Q: What does r2SCAN meta-GGA give for a Ga atom (bonded to 4 O; 2.86 Å from the defect) at interstitial H (charge +1; as a hydroxyl; nearest metals Ga at 2.3 Å, In at 2.4 Å, Ga at 2.5 Å, In at 2.7 Å and Ga at 2.8 Å) in amorphous ternary oxide containing indium and gallium in a mole ratio of 1 to 5 (remark: not checked against measurements; a learned potential made the glass; without the cell's charged background, about 0.2 eV higher per unit of positive charge; with the core hole its sign may differ)?
A: The initial-state Ga 1s core-level binding energy shift relative to the Ga average in the defect-free film is 0.80 eV and the defect-induced initial-state shift in the Ga 1s binding energy of the same atom is 0.17 eV.

Task: estimate the r2SCAN meta-GGA result for a Ga atom (bonded to 4 O; to 5 O without the defect; 2.37 Å from the defect) at an O vacancy (charge +2; the missing O was bonded to 3 Ga; nearest metals Ga at 2.3 Å, Ga at 2.4 Å, Ga at 2.7 Å, Zn at 2.9 Å and Ga at 3.1 Å) in amorphous ternary oxide containing gallium and zinc in a mole ratio of 2 to 1 (remark: not checked against measurements; a learned potential made the glass; includes a lasting rearrangement of the glass; without the cell's charged background, about 0.2 eV higher per unit of positive charge; with the core hole its sign may differ).
Answer: initial-state Ga 1s core-level binding energy shift relative to the Ga average in the defect-free film 0.05 eV and defect-induced initial-state shift in the Ga 1s binding energy of the same atom 0.23 eV

Q: What does r2SCAN meta-GGA give for a Ga atom (bonded to 5 O; 3.79 Å from the defect) at interstitial H (charge +1; as a hydroxyl; nearest metals Ga at 2.5 Å, Ga at 2.6 Å, Ga at 2.6 Å, Ga at 3.1 Å and Ga at 3.2 Å) in amorphous InGaZnO_x (In/Ga/Zn molar ratio 1/4/1) (remark: not checked against measurements; a learned potential made the glass; without the cell's charged background, about 0.2 eV higher per unit of positive charge; with the core hole its sign may differ)?
A: The initial-state Ga 1s core-level binding energy shift relative to the Ga average in the defect-free film is -0.01 eV and the defect-induced initial-state shift in the Ga 1s binding energy of the same atom is 0.06 eV.

Q: What does r2SCAN meta-GGA give for a Ga atom (with a share of the trapped electrons; neighbours O at 1.88, 1.96 and 2.00 Å; nearest metal In at 2.77 Å; 1.57 Å from the defect) at an O vacancy holding one H (charge -1; as H on metal; the missing O was bonded to 3 Ga; nearest metals Ga at 1.6 Å, In at 2.2 Å, Ga at 2.3 Å, Ga at 2.9 Å and Ga at 3.4 Å) in amorphous ternary oxide containing indium and gallium in a mole ratio of 1 to 2 (remark: not checked against measurements; a learned potential made the glass; metals trap two of the electrons, and in HSE06 such forms are almost never as stable as charge +1; without the cell's charged background, about 0.2 eV higher per unit of positive charge; with the core hole its sign may differ)?
A: The initial-state Ga 1s core-level binding energy shift relative to the Ga average in the defect-free film is -0.05 eV and the defect-induced initial-state shift in the Ga 1s binding energy of the same atom is -0.12 eV.

Task: estimate the r2SCAN meta-GGA result for a Ga atom (bonded to 5 O; 3.60 Å from the defect) at an O vacancy (charge +2; the missing O was bonded to 3 Ga; nearest metals Ga at 2.2 Å, Ga at 2.3 Å, Ga at 2.4 Å, Ga at 2.9 Å and Ga at 3.3 Å) in amorphous ternary oxide containing gallium and zinc in a mole ratio of 5 to 1 (remark: not checked against measurements; a learned potential made the glass; without the cell's charged background, about 0.2 eV higher per unit of positive charge; with the core hole its sign may differ).
Answer: initial-state Ga 1s core-level binding energy shift relative to the Ga average in the defect-free film 0.11 eV and defect-induced initial-state shift in the Ga 1s binding energy of the same atom 0.23 eV

Q: What does r2SCAN meta-GGA give for a Ga atom (bonded to 3 O; to 4 O without the defect; 1.34 Å from the defect) at an O vacancy with one H 3.9 Å away (charge -1; as H on metal; the missing O was bonded to 3 Ga; the metals nearest to the vacant site are Ga at 1.3 Å, Ga at 1.5 Å, Zn at 1.8 Å, Zn at 3.2 Å and Zn at 3.3 Å) in amorphous Ga-Zn oxide (Ga:Zn = 1:1) (remark: not checked against measurements; a learned potential made the glass; metals trap two of the electrons; without the cell's charged background, about 0.2 eV higher per unit of positive charge; with the core hole its sign may differ)?
A: The initial-state Ga 1s core-level binding energy shift relative to the Ga average in the defect-free film is 0.41 eV and the defect-induced initial-state shift in the Ga 1s binding energy of the same atom is 0.18 eV.